Computed values

PBE+U gives VSe (Cmcm) a largest spin moment on one atom of 2.600 μB.